Formula	Space group	System	expt.	Functional	Remark	Result
orthorhombic ZrGe₃O₈	Cmmm	-	-	MACE-MPA-0 (machine-learned potential)	-	bulk modulus 184 GPa
monoclinic ordered CoGe₀.₅Si₀.₅	P2₁	shear strain of +3.6% between the [010] and [100] directions	-	PBE	-	energy relative to the unstrained cell 4.826 meV/atom; shear stress 3.662 GPa
orthorhombic Ag₁₁CuSn₄	Fmm2	biaxial ε_∥ = +1.5%, (010) plane	-	PBE	-	density of states within about 0.4 eV of the Fermi level 0.267 states/eV per atom; energy relative to the unstrained cell 2.982 meV/atom; mean in-plane stress, positive in tension 1.690 GPa
rhombohedral MnCoC₂O₆	R-3	-	-	PBEsol	without LO-TO splitting	highest zone-center phonon frequency 1370 cm⁻¹
rhombohedral In₄Al₃P₃As₄	R3m	biaxial ε_∥ = +1%, (0001) plane	-	PET-OMat-S (machine-learned potential)	-	energy relative to the unstrained cell 2.009 meV/atom; mean in-plane stress, positive in tension 1.235 GPa
monoclinic PdNi₅Al₆	C2/m	-	-	MACE-MPA-0 (machine-learned potential)	-	volume 12.4 Å³ per atom
orthorhombic MgCuO₂	Amm2	-	-	LDA	-	net magnetic moment 0.04 μB per atom
rhombohedral InGaO₃	R3c	biaxial ε_∥ = +2%, (10-10) plane	unstrained InGaO3 (β-Ga2O3 type, C2/m): band gap = 3.3 eV (approximate)	HSE06@PBE	-	calculated smallest direct gap 3.111 eV
Au2BiAlO4	P-3m1	-	-	MACE-MPA-0 (machine-learned potential)	-	volume 14.6 Å³ per atom
monoclinic Be₃CdO₄	Pm	biaxial ε_∥ = +3%, (001) plane	-	PBEsol	-	calculated band gap 1.85 eV
trigonal Hf₄ZrTa₅Si₆	P3	biaxial ε_∥ = +1.2%, (0001) plane	-	PET-OMat-S (machine-learned potential)	-	volume 17.7 Å³ per atom
W	-	under biaxial strain of +1.5% in the (110) plane, other dimensions fixed	-	EAM (force field)	-	energy relative to the unstrained cell 15.48 meV/atom; mean in-plane stress, positive in tension 10.64 GPa